DFT results

PBE predicts that Na2PtO6 (space group R-3) (at 6 GPa) has a change in volume of -7.827 %.